First-principles data

| formula | symmetry | system | theory | net magnetic moment [μB/atom] |
|---|---|---|---|---|
| Fe3CoNi2Ge3 | Amm2 | - | r2SCAN+rVV10 | 0.91 |
| CoRh4 | R-3m, no. 166 | (10-11) surface plane, 9.2 Å film | BEEF-vdW | 0.46 |